DFT results

r²SCAN predicts that La2Pt4GaSb3 (P-4m2) has a shortest Pt–Ga distance of 2.60 Å, a shortest Pt–Sb distance of 2.60 Å and a shortest La–Sb distance of 3.45 Å.